- Hf0.5Zr0.5O2 in the monoclinic P21/c phase, in-plane cell vectors of the polar phase's (111) plane scaled by -1% biaxial strain, own orientation of lowest energy, one special quasi-random Hf16Zr16O64 cell: PBEsol (remark: not checked against measurements; the monoclinic phase is strongly distorted) relative energy with respect to the ferroelectric Pca2_1 film 20.8 meV per formula unit